DFT results

## Li<sub>2</sub>SrCaCl<sub>6</sub> in R3
r2SCAN+rVV10 results
in-plane (ab) electron effective mass: 0.47 m0
effective mass of electrons along the crystallographic c axis: 0.49 m0

## BaCaHgP2 in Cmc2_1, No. 36
r2SCAN+rVV10 results
effective mass of electrons along the crystallographic c axis: 0.24 m0
electron m* (∥ b): 0.25 m0
conduction-band effective mass along a: 0.27 m0

## K<sub>3</sub>CaHg<sub>2</sub>F<sub>9</sub> in P-3m1
r²SCAN results
in-plane (ab) electron effective mass: 0.52 m0
effective mass of electrons along the crystallographic c axis: 0.75 m0

## CsNiScBr<sub>6</sub> in P312
r2SCAN+U+rVV10 results
in-plane (ab) electron effective mass: 17 m0

## double perovskite LiLa<sub>2</sub>OsO<sub>6</sub>
r²SCAN results
effective electron mass at 23° to the [101] direction: 2.0 m0
electron m* (∥ b): 3.9 m0
effective electron mass at 12° to the [10−1] direction: 4.8 m0

## K<sub>3</sub>(S<sub>2</sub>O<sub>7</sub>)(HSO<sub>4</sub>) in P2<sub>1</sub>/c
r²SCAN results
electron m* (∥ b): 0.54 m0
effective mass m<sub>n</sub>* for electrons 2° away from the c axis: 0.65 m0
electron eff. mass (2° off the (100) normal): 0.68 m0

## Li<sub>3</sub>CaP<sub>2</sub> in Immm
r²SCAN results
electron m* (∥ b): 0.36 m0
conduction-band effective mass along a: 0.92 m0
effective mass of electrons along the crystallographic c axis: 7.7 m0

## C<sub>9</sub>H<sub>10</sub>CeNO<sub>12</sub> in P-1
r2SCAN+rVV10 results
electron effective mass m<sub>e</sub>* at 4° from a: 2.6 m0
electron mass 12° off the ab-plane normal: 18 m0

## Na<sub>2</sub>TmWO<sub>4</sub>(PO<sub>4</sub>) in Ibca
r²SCAN results
conduction-band effective mass along a: 2.0 m0
electron m* (∥ b): 7.6 m0
effective mass of electrons along the crystallographic c axis: 9.1 m0

## BaAgSb in R3m
r2SCAN+rVV10 results
in-plane (ab) electron effective mass: 0.64 m0
effective mass of electrons along the crystallographic c axis: 1.4 m0

## Sn<sub>2</sub>VF<sub>6</sub> in C2/c
r2SCAN+U results
effective mass m<sub>n</sub>* for electrons 2° away from the c axis: 0.93 m0
electron m* (∥ b): 1.4 m0
electron eff. mass (2° off the (100) normal): 1.7 m0

## BaCaGe in Pnma
r²SCAN results
electron m* (∥ b): 0.21 m0
effective mass of electrons along the crystallographic c axis: 0.46 m0
conduction-band effective mass along a: 0.64 m0

## Y<sub>2</sub>MgCoO<sub>6</sub> in P2<sub>1</sub>/c
r2SCAN+U results
electron m* (∥ b): 3.4 m0
electron eff. mass (19° off the (100) normal): 3.6 m0
effective mass m<sub>n</sub>* for electrons 19° away from the c axis: 34 m0

## AcGaZrO5 in C2/c
r²SCAN results
electron m* (∥ b): 0.41 m0
electron eff. mass (12° off the (100) normal): 0.48 m0
effective mass m<sub>n</sub>* for electrons 12° away from the c axis: 0.53 m0

## MgInCrO<sub>4</sub> in P4<sub>1</sub>22
r2SCAN+U results
in-plane (ab) electron effective mass: 0.39 m0
effective mass of electrons along the crystallographic c axis: 0.42 m0

## Mg<sub>5</sub>Se<sub>4</sub>S in Immm
r²SCAN results
electron m* (∥ b): 0.32 m0
conduction-band effective mass along a: 0.32 m0
effective mass of electrons along the crystallographic c axis: 0.32 m0